First-principles data

V2Zr2GeSi (space group P4mm) | PET-OMat-S (machine-learned potential) | atomic volume: 17 Å^3/atom